DFT results

Compound  Symmetry  Method  Result
CmTeCl  P4/nmm  r2SCAN+rVV10  ab-plane hole mass 0.25 mₑ; effective mass of holes in the c direction 3.9 mₑ
MnSn2F11  C2  r2SCAN+U  hole effective mass along b 23 mₑ; hole eff. mass (13° from c) 36 mₑ; hole effective mass at 13° from the a* axis 49 mₑ
K2CoPt2S4  C2/m  DFT-r2SCAN  hole eff. mass (5° from [10−1]) 3.1 mₑ; hole eff. mass (4° from [101]) 3.9 mₑ
Cs3GaAs2  P2_1/c  r2SCAN+rVV10  hole effective mass along b 2.1 mₑ; effective mass of holes in the c direction 4.6 mₑ; hole effective mass perpendicular to the bc plane 27 mₑ
La6Ga11TaO28  C2  DFT-r2SCAN  hole effective mass along b 5.7 mₑ; hole effective mass m_h* at 13° from the (001) normal 15 mₑ; hole effective mass at 13° from the a axis 35 mₑ
MnCrTi3(PO4)6  P1  r2SCAN+U  m_h* (18° from b) 6.0 mₑ; hole eff. mass (15° from [111]) 13 mₑ; hole eff. mass (13° from [1−1−1]) 39 mₑ
YAgTeS  P21  r2SCAN+rVV10  hole effective mass along b 0.33 mₑ; hole effective mass at 4° from the a* axis 0.54 mₑ; hole eff. mass (4° from c) 0.88 mₑ
GdPSeS3  P-1  r2SCAN+rVV10  hole eff. mass (14° from [1−1−1]) 0.79 mₑ; hole eff. mass (17° from [110]) 2.0 mₑ; hole eff. mass (20° from [101]) 3.7 mₑ
LiTlNpCl5  C2/c  r2SCAN+rVV10  hole effective mass along b 18 mₑ; hole effective mass along the a axis 33 mₑ
AuScS2  P2/c  DFT-r2SCAN  effective mass of holes in the c direction 0.33 mₑ; hole effective mass perpendicular to the bc plane 1.1 mₑ; hole effective mass along b 1.2 mₑ
Sr3Cu2Sc2O5Se2  I4/mmm  DFT-r2SCAN  ab-plane hole mass 0.79 mₑ
BaC4O4  I4/mcm  DFT-r2SCAN  ab-plane hole mass 6.0 mₑ; effective mass of holes in the c direction 1.4 mₑ
C12H15N3O7S  P2_1  r2SCAN+rVV10  hole effective mass along b 6.1 mₑ
Cu2MnSiSe4  Pmn21  DFT-r2SCAN  hole effective mass along the a axis 0.56 mₑ; effective mass of holes in the c direction 2.4 mₑ; hole effective mass along b 2.9 mₑ
RbCmW2O8  C2/c  DFT-r2SCAN  hole effective mass at 6° from the a axis 13 mₑ; hole effective mass along b 19 mₑ; hole effective mass m_h* at 6° from the (001) normal 36 mₑ
ordered CsI0.75Br0.25  Cmmm  r2SCAN+rVV10  effective mass of holes in the c direction 3.1 mₑ; hole effective mass along b 9.5 mₑ; hole effective mass along the a axis 10 mₑ
Ba3ZnNb2O9  P-3m1  DFT-r2SCAN  ab-plane hole mass 1.7 mₑ; effective mass of holes in the c direction 1.8 mₑ
RbAuUSe2S  C2/m  r2SCAN+rVV10  hole effective mass along b 2.4 mₑ
AuInS2  P21  r2SCAN+rVV10  hole effective mass along b 0.28 mₑ; hole effective mass along the a axis 2.0 mₑ; m_h* (⊥ ab plane) 11 mₑ
BaSm2PtO5  P4/mbm  DFT-r2SCAN  ab-plane hole mass 5.0 mₑ; effective mass of holes in the c direction 1.1 mₑ
OsBr5  P-1  r2SCAN+rVV10  m_h* (16° from b) 2.1 mₑ; hole eff. mass (26° from [110]) 3.4 mₑ; hole effective mass m_h* at 16° from the (001) normal 5.5 mₑ
Na2MgSiO4  Pc  DFT-r2SCAN  hole eff. mass (9° from c) 3.9 mₑ; hole effective mass at 9° from the a* axis 12 mₑ; hole effective mass along b 14 mₑ
Ag3PdCl7  Cm  r2SCAN+rVV10  hole effective mass at 16° from the a* axis 5.7 mₑ; hole eff. mass (16° from c) 7.4 mₑ; hole effective mass along b 7.8 mₑ
NpSnBr6  C2/m  r2SCAN+rVV10  m*_h (∥ [101]) 0.48 mₑ; m*_h (∥ [10−1]) 1.4 mₑ; hole effective mass along b 6.2 mₑ